Simulation summary

amorphous HfO2 with 6.7 OH per nm², surface Hf atom (bonded to 6 O, and to N of the adsorbate; 3.2 Å below the adsorbate-free surface's top heavy atom) beside intact adsorbed SiMe2(NMe2)2, coverage 0.84 per nm² by r2SCAN ΔSCF on r2SCAN+rVV10 geometries (remark: its lab check passed, but had no case like this; one small patch, and a learned potential made the glass; less sure for a transition metal in a compound) -> core-level Hf 4f7/2 binding-energy shift (relative to the substrate's own line) 0.27 eV, initial-state part of the Hf 4f7/2 shift (relative to the substrate's own line) 0.27 eV, final-state (screening) part of the Hf 4f7/2 shift (relative to the substrate's own line) 0.00 eV